When tetragonal SrAlGa5 (P4mm) is calculated with MACE-MPA-0 (machine-learned potential) (remark: doubtful: the cell and its end members may not have kept one structure), the formation energy referenced to the P4/mmm phases of SrGa6 and SrAl6 is 2.964 meV atom⁻¹.

We ran SevenNet-0 (machine-learned potential) on the (110) surface of Sc2In3 (P4/m) (10.0 Å film) and found that its γ_surf is 1.1 J/m².